Simulation summary

[DFT (r2SCAN)] HgAs2 (I4_122): density of states N(E) averaged over approximately EF ± 0.4 eV = 0.151 states/eV per atom
[LAK] LiMg (P-6m2), superlattice, 3/3 stacking: density of states N(E) averaged over approximately EF ± 0.4 eV = 0.381 states/eV per atom